Formula  Space group  Functional  Mean distance from Cd to its 12 nearest neighbours [Å]
V-Pd-Zn-Cd compound V3Pd6Zn2Cd  Cmmm  DFT-r2SCAN  2.782
Cd-Au-Ag compound Cd3Au3Ag2  C2/m  DFT-r2SCAN  2.970